Compound  Space group  Theory  Bulk modulus B_0 [GPa]
Zr3C  P6322  SevenNet-l3i5 (machine-learned potential)  87